At the r2SCAN+rVV10 level, ammonium squarate ((NH4)2C4O4) (#14) shows an energy above the convex hull of 160 meV/atom, a cohesive energy of the solid of 4.52 eV per atom and a density of 1.63 g cm⁻³.
According to r2SCAN, MnAu2Zn6 (#12) has a plasma frequency of 5.52 eV, an RMS Fermi velocity of 7.61 ×10⁵ m/s, a ρ0λ product of 13.3 ×10⁻¹⁶ Ω m², a lowest plasma frequency ωp of 4.30 eV, a Drude plasma energy (maximum over directions) of 6.44 eV and a ρ0λ along the best axis of 10.3 ×10⁻¹⁶ Ω m².
According to r2SCAN+rVV10, BaCaMnTe3 (#63) has a maximum spin moment within an atomic sphere of 4.28 Bohr magnetons.
According to r2SCAN+rVV10, terbium(III) telluride (Tb2Te3) (#70) has an elastic stiffness constant C11 of 57.0 GPa, an elastic stiffness constant C12 of 15.7 GPa, an elastic stiffness constant C13 of 26.0 GPa, an elastic stiffness constant C22 of 86.4 GPa, an elastic stiffness constant C23 of 12.8 GPa and an elastic stiffness constant C33 of 72.1 GPa.
According to r2SCAN+rVV10, Rb8O3I2 (#12) has a V/N of 38.3 A^3/atom.
According to r2SCAN, Y4SnCBi (Cmcm) has an average net Bader charge per Y atom of 1.61 e, an average net Bader charge per Sn atom of -2.21 e, an average net Bader charge per C atom of -2.34 e and an average net Bader charge per Bi atom of -1.91 e.
According to r2SCAN, ScMgAgSn (#47) has an E_form of -0.40 eV per atom.
According to r2SCAN, InSbO4 (P21/c) has a computed Eg^dir (with SOC) of 1.68 eV.
At the r2SCAN level, Sr3Ga2Al (P21/c) shows a number of 4s electrons per gallium atom in filled states of 1.4, a mean energy of the filled gallium 4s states measured from the Fermi level of -5.84 eV, a number of 4p electrons per gallium atom in filled states of 2.9, a mean energy of the filled gallium 4p states measured from the Fermi level of -1.71 eV, a number of 3p electrons per aluminum atom in filled states of 2.6 and a mean energy of the filled aluminum 3p states measured from the Fermi level of -2.11 eV.
According to r2SCAN+U+rVV10, Fr3Fe2Br8 (#8) has a dNN(Fe–Br) of 2.34 Å and a dNN(Fr–Br) of 3.59 Å.
According to r2SCAN, Ti4Fe3Co (#47) has an interband part of Im ε(ω) at a photon energy of 0.5 eV of 36, an interband part of Im ε(ω) at a photon energy of 0.75 eV of 22, an interband part of Im ε(ω) at a photon energy of 1 eV of 21, an interband part of Im ε(ω) at a photon energy of 1.25 eV of 21, an interband part of Im ε(ω) at a photon energy of 1.5 eV of 23 and an interband part of Im ε(ω) at a photon energy of 2 eV of 27.
At the r2SCAN level, FeCoAs4 (#10) shows a dNN(Fe–As) of 2.34 Å and a dNN(Co–As) of 2.38 Å.
At the r2SCAN level, Nb3CTe3 (#11) shows a Nb-4d N(EF) per eV per Nb atom of 0.59, a C-2p N(EF) per eV per C atom of 0.059, a Te-5s N(EF) per eV per Te atom of 0.009 and a Te-5p N(EF) per eV per Te atom of 0.20.
According to r2SCAN+rVV10, K2Na3TlBr6 (#12) has an E_form of -1.70 eV per atom.
According to HSE06, Cs2LiLuBi2 (#72) has a computed direct gap Eg^dir of 1.67 eV, a computed Eg (with SOC) of 1.25 eV and a computed Eg^dir (with SOC) of 1.50 eV.
At the r2SCAN level, Ba2Pt6GeSb (#166) shows an E_form of -0.69 eV per atom.
At the r2SCAN level, cubic SrNbO3 shows an incompressibility of 190 GPa.
According to r2SCAN, Sc4CP2 (#55) has a Sc-3d N(EF) per eV per Sc atom of 0.87, a C-2p N(EF) per eV per C atom of 0.070 and a P-3p N(EF) per eV per P atom of 0.066.
At the r2SCAN+rVV10 level, K2Sr3Br8 (#12) shows an elastic stiffness constant C44 of 4.1 GPa, an elastic stiffness constant C55 of 5.6 GPa, an elastic stiffness constant C66 of 2.4 GPa, an elastic stiffness constant C15 of -0.2 GPa, an elastic stiffness constant C25 of 0.2 GPa and an elastic stiffness constant C35 of 0.0 GPa.
According to r2SCAN+U, Ni3Ti(PO4)4 (Pm) has an elastic stiffness constant C46 of -0.8 GPa.
At the r2SCAN level, Hf6NiAl2 (P-62m) shows a dNN(Hf–Ni) of 2.58 Å and a dNN(Hf–Al) of 2.91 Å.
At the r2SCAN level, Hf9Ni11 (#87) shows an E_form of -0.42 eV per atom.
At the r2SCAN+rVV10 level, Cs3Pb2CdBr9 (#164) shows an energy above the convex hull of 27 meV/atom, a cohesive energy of the solid of 3.01 eV per atom, a density of 4.79 g cm⁻³ and a SOC-corrected formation energy of -1.429 eV per atom.
According to r2SCAN, BaAg2GaF8 (#2) has an electron effective mass of 23.00 mₑ.
According to r2SCAN, NiPt6Zn5 (#71) has a bulk modulus of elasticity of 197 GPa.
According to r2SCAN, Ti3Ru2Pt (P4/mmm) has a V/N of 14.8 A^3/atom.
According to r2SCAN, Rh2Pt6Sn (P42/mnm) has a V/N of 15.3 A^3/atom.
At the r2SCAN level, Ra4La2RuSbO12 (#166) shows a magnitude of the spin contribution to the ruthenium magnetic moment in the presence of SOC of 1.61 Bohr magnetons.
According to r2SCAN, YPdAg2 (#63) has a number of 4d electrons per yttrium atom in filled states of 2.0, a mean energy of the filled yttrium 4d states measured from the Fermi level of -2.49 eV, a number of 4d electrons per palladium atom in filled states of 9.4, a mean energy of the filled palladium 4d states measured from the Fermi level of -3.02 eV, a number of 4d electrons per silver atom in filled states of 9.8 and a mean energy of the filled silver 4d states measured from the Fermi level of -4.97 eV.
According to r2SCAN+rVV10, C11H8Br3HgN3O (#12) has a me* at 3° from a of 2.6 mₑ, an electron effective mass along the b axis of 3.0 mₑ and an electron effective mass at 3° from the normal to the ab plane of 20 mₑ.
At the r2SCAN level, Hf5ZnIn3 (P63/mcm) shows a net magnetic moment μ of 0.00 μB per atom.
According to HSE06, CsYbS2 (P63/mmc) has a maximum absolute site-projected moment within Yb spheres of 0.97 Bohr magnetons.